Computed values

H-covered Si(001)-2×1 with rebonded SB steps, reaction H* + H* → H2(g) (recombinative desorption) at the two atoms of the upper terrace's last dimer (Ge-H and Ge-H), 4.73 nm² cell by HSE06-D3(BJ)//r²SCAN+rVV10 (remark: not checked against measurements) -> energy of reaction to the separated products 1.48 eV, surface reaction energy excluding product desorption 1.40 eV, energy of desorption of the gaseous product 0.08 eV
unpassivated Si(100) p(2×2) surface with buckled dimers, reaction HfCp(NMe2)3 → Hf(C5H5)(NMe2)2* + NMe2* (dissociative adsorption), 1.18 nm² cell by RPBE//r²SCAN+rVV10 (remark: not checked against measurements) -> reaction energy relative to the separated reactants -0.74 eV, energy of reaction from isolated reactants to product, at the best site identified -1.15 eV
hydroxylated α-Al2O3(0001), with 15.3 bridging OH per nm², reaction O-H* + O-Mg(C5H5)* → (O)2Mg* + CpH (later ligand exchange; following O-H* + MgCp2 → O-Mg(C5H5)* + CpH; the grafted Mg is bonded to one O and two OH of the surface), 1.37 nm² cell by RPBE//r²SCAN+rVV10 (remark: not checked against measurements) -> energy of reaction to the separated products 0.91 eV, surface reaction energy excluding product desorption 0.72 eV, energy of desorption of the gaseous product 0.18 eV
the reaction MoOCl* → MoO* + Cl* on Si-terminated hexagonal MoSi2(10-11) by r²SCAN+rVV10//rev-vdW-DF2 (remark: this method puts whole depositions too far uphill) -> reaction energy with each species adsorbed separately 0.24 eV
H-covered GaN(0001), strained by −1.5% in its plane, reaction H* + H* → H2(g) (recombinative desorption) at two neighbouring top atoms (Ga-H and Ga-H), H on three top atoms in four, 1.02 nm² cell by RPBE//r²SCAN+rVV10 (remark: not checked against measurements) -> energy of reaction to the separated products 1.98 eV, surface reaction energy excluding product desorption 2.04 eV, energy of desorption of the gaseous product -0.05 eV
SiH3CH3* decomposition to CH3* and SiH3* over the Si-terminated (210) facet of TiSi (lattice parameters ordered b < c < a) by r²SCAN+rVV10//rev-vdW-DF2 (remark: not checked against measurements) -> reaction energy with each species adsorbed separately 0.38 eV
step in which adsorbed WCl6 and adsorbed Si react to give adsorbed WCl5 and adsorbed SiCl on W(110) by rev-vdW-DF2 (remark: this method puts whole depositions too far uphill) -> reaction energy with each species adsorbed separately -3.27 eV
reaction Ru(acac)* → Ru* + acac* on Ru(10-11), acac: acetylacetonate by r²SCAN+rVV10//rev-vdW-DF2 (remark: this method puts whole depositions too far uphill; close to its periodic image, so may depend on the cell's size) -> reaction energy with each species adsorbed separately -0.31 eV
loss of one I atom from adsorbed SiBrI to the surface, forming SiBr* and I*, on Si-terminated Mo3Si(110) by rev-vdW-DF2 (remark: not checked against measurements) -> reaction energy with each species adsorbed separately -0.14 eV
surface reaction cyclo[CH2CH2CHCHCH](ads) → CpH(ads) + H(ads) on Al3Ti(110) with Al termination by RPBE//rev-vdW-DF2 (remark: not checked against measurements) -> reaction energy with each species adsorbed separately 0.51 eV
a-SiO2 (4.1 OH/nm²), reaction [C4H7O2]* + HfCp(NMe2)3 → NMe2* + [C4H7O2]Hf(C5H5)(NMe2)2 (HfCp(NMe2)3 = (cyclopentadienyl)tris(dimethylamido)hafnium) at a full inhibitor layer of butanoic acid (bound by nPrCOOH + OH* → C4H7O2* + H2O; 3.4 per nm²), less one molecule per cell,, 1.45 nm² cell by ωB97M-V//r²SCAN+rVV10 (remark: not checked against measurements; one patch of a glass that a learned potential made; the separated products may be too high; the slab has a lower form) -> E(separated products) − E(separated reactants) -0.52 eV
decomposition of surface-bound N2 to 2 surface-bound nitrogen atoms on the Cu(111) facet by optB88-vdW//rev-vdW-DF2 (remark: not checked against measurements) -> reaction energy with each species adsorbed separately 2.74 eV
the reaction Mo(NH2)(HF)F* → Mo(NH2)F* + HF* on Mo/N-terminated β-Mo2N(001) by rev-vdW-DF2 (remark: this method puts whole depositions too far uphill) -> reaction energy with each species adsorbed separately -0.01 eV
dissociation of adsorbed CH2N into adsorbed HCN and adsorbed H on the Si-terminated (021) surface of C49-TiSi2 (indexed with a < c < b) by RPBE//rev-vdW-DF2 (remark: not checked against measurements) -> reaction energy with each species adsorbed separately 0.28 eV
CHC* → CH* + C* on Si-terminated tetragonal WSi2(112) by r²SCAN+rVV10//rev-vdW-DF2 (remark: not checked against measurements; the surface itself rearranges) -> reaction energy with each species adsorbed separately 0.52 eV
Mo(110) with a (2×1) array of threefold-coordinated O adatoms at a coverage of 0.5 ML, reaction aniline → NHPh* + H* (by N-H scission, on the surface's metal atoms), 1.12 nm² cell by optB88-vdW//r²SCAN+rVV10 (remark: not checked against measurements) -> ΔE_rxn (separated reactants → adsorbed products) -1.54 eV
a-Si3N4 with 4.3 NH2/nm² and 4.3 NH/nm², reaction N-H* + MoO2Cl2 → N-MoO2Cl* + HCl at a full inhibitor layer of pinacolborane (bound by HBpin + H* → BC6H12O2* + H2; 1.7 per nm²), 1.16 nm² cell by optB88-vdW//r²SCAN+rVV10 (remark: not checked against measurements; its edge-sharing tetrahedra may be unusually reactive; one patch of a glass that a learned potential made; the slab has a lower form) -> E(separated products) − E(separated reactants) 0.10 eV
H-covered Si(001)-2×1, strained by −3.0% in its plane, reaction C (second layer) + Si (top layer) → C (top layer) + Si (second layer) (direct exchange between the top two layers; the two bonded atoms swap places directly, with no adatom or vacancy to help), 2.22 nm² cell by HSE06-D3(BJ)//r²SCAN+rVV10 with a ωB97M-V cluster correction (remark: not checked against measurements) -> ΔE_rxn -0.12 eV
clean TiN(100) surface, reaction RuCp2 → Ru(C5H5)* + C5H5* (RuCp2 = bis(cyclopentadienyl)ruthenium), 1.16 nm² cell by RPBE//r²SCAN+rVV10 (remark: not checked against measurements) -> ΔE_rxn (separated reactants → adsorbed products) 0.62 eV
loss of one O atom from adsorbed CCO to the Ir(211) surface, leaving C2* and O* by RPBE//rev-vdW-DF2 (remark: not checked against measurements) -> reaction energy with each species adsorbed separately -0.20 eV
hydroxylated wurtzite ZnO(0001) with 5.6×10¹⁴ cm⁻² bridging OH groups, reaction O-H* + AlCl3 → O-AlCl2* + HCl (first ligand exchange), 1.08 nm² cell by r²SCAN+rVV10 (remark: not checked against measurements; the polar slab has an unscreened field) -> E(separated products) − E(separated reactants) -2.20 eV, overall reaction energy at the best site found, separated reactants to separated products -2.29 eV, ΔE_rxn from the separated reactants to the adsorbed products, prior to desorption -2.67 eV, energy of desorption of the gaseous product 0.48 eV
AlN(0001), with NH2 on three in four of the top Al atoms and NH3 on the rest, reaction N-H* + HfCp2Me2 → N-Hf(C5H5)2Me* + CH4 (HfCp2Me2 = bis(cyclopentadienyl)dimethylhafnium), 1.00 nm² cell by r²SCAN+rVV10 (remark: not checked against measurements; the polar slab has an unscreened field) -> ΔE_rxn (separated reactants → adsorbed products) -0.34 eV, E(separated products) − E(separated reactants) -0.12 eV, overall reaction energy, separated reactants to separated products (annealed surface) -0.44 eV, energy required to desorb the gaseous product 0.22 eV
amorphous SiBCN with 8% H (modelled as Si28B24N54C8H10), reaction Si-N + H2 → Si-H + H-N of one molecule with one Si-N bond, at one 1.77 Å bond picked as typical, with the attacked Si bonded to 4 N, and the leaving N to 1 B and 2 Si at angles of 110° and 130° to the bond by r²SCAN on r²SCAN+rVV10 geometries (remark: the same calculation in r2SCAN+rVV10 missed its lab check on reaction energies; the glass is a bond-switching model; other bonds change too; this glass's gap and easiest reactions may be those of defects; the attacked bond doesn't fully break) -> E(product) − E(empty glass) − E(free molecule) 1.14 eV
non-crystalline Si4O5N2, reaction Si-N + H2O → Si-OH + H-N of one molecule with one Si-N bond, mean over 3 typical bonds by r²SCAN+rVV10 (remark: this method missed its lab check on reaction energies; a learned potential made the glass; at some sites the attacked bond doesn't fully break) -> E(product) − E(empty glass) − E(free molecule) 0.45 eV